DFT results

[DFT-r2SCAN] PtNi2Cu3 (Amm2): longest distance from Pt to its first shell of neighbours = 2.608 Å